HSE06 on r2SCAN geometries run on a-InGaZnO4 (low density, 5.24 g/cc), O atom (bonded to 2 In and 1 Ga; 2.65 Å from the defect) at an O vacancy holding one H (charge -1; as H on metal; the missing O was bonded to 1 In and 2 Zn; nearest metals Zn at 1.9 Å, In at 2.4 Å, Zn at 2.8 Å, Ga at 3.2 Å and Ga at 3.4 Å) (remark: such values missed their lab check; a learned potential made the glass; metals trap two of the electrons, and in HSE06 such forms are almost never as stable as charge +1) finished: NQCC C_Q for ¹⁷O = 3.16 MHz
LAK on r2SCAN geometries run on amorphous Ga-Zn oxide (Ga:Zn = 1:1), O atom (bonded to 2 Ga and 1 Zn; 3.30 Å from the defect) at an O vacancy holding two H (charge 0; as two H on metals; the missing O was bonded to 2 Ga and 1 Zn; nearest metals Ga at 1.8 Å, Zn at 1.9 Å, Ga at 2.2 Å, Zn at 3.2 Å and Ga at 3.2 Å) (remark: such values missed their lab check; a learned potential made the glass) finished: NQCC C_Q for ¹⁷O = 4.91 MHz